DFT results

orthorhombic Au$_6$Mg$_5$Rh (space group Immm, No. 71) by r²SCAN → CIELAB lightness L* 87, a* -1, colour coordinate b* 0.00, CIELAB chroma C* 1
orthorhombic BiCInY$_4$ (space group Cmcm, No. 63) by r²SCAN → CIELAB lightness L* 69, a* 5, colour coordinate b* 1, CIELAB chroma C* 5
hexagonal GeHfRu (space group P-62m, No. 189) by r²SCAN → CIELAB lightness L* 76, a* 0.00, colour coordinate b* 1, CIELAB chroma C* 1
MgZrCdTl (space group Pmmm) by r²SCAN → CIELAB lightness L* 77, a* 1, colour coordinate b* 0.00, CIELAB chroma C* 1
WPt6Cu5 (space group Cmmm) by r²SCAN → CIELAB lightness L* 84, a* 0.00, colour coordinate b* 2, CIELAB chroma C* 2
rhombohedral Sc$_3$Se$_8$Y$_5$ (space group R-3m, No. 166) by r²SCAN → CIELAB lightness L* 77, a* 3, colour coordinate b* 50, CIELAB chroma C* 50
orthorhombic Al$_3$HfIr$_2$NiZr$_2$ (space group Amm2, No. 38) by r²SCAN → CIELAB lightness L* 79, a* -5, colour coordinate b* 2, CIELAB chroma C* 5
tetragonal Au$_2$Ga$_2$Y (space group I4/mmm, No. 139) by r²SCAN → CIELAB lightness L* 79, a* -3, colour coordinate b* -1, CIELAB chroma C* 4